Within HSE06, O on C's site next to a vacancy of Si in 3C-SiC (F-43m) (3C polytype, charge 0, spin 1, about C3v symmetry, nucleus: C with 4 Si at 1.88 to 1.91 Å, 2.98 Å from the atom with the most spin, mean of 3 alike) is found to have a ¹³C hyperfine tensor eigenvalue with the smallest absolute value of 4.06 MHz, an A(¹³C) principal value (second largest in magnitude) of 4.13 MHz, a ¹³C hyperfine tensor eigenvalue with the largest absolute value of 8.27 MHz and a core spin-polarisation contribution to the ¹³C Fermi contact term of -1.30 MHz.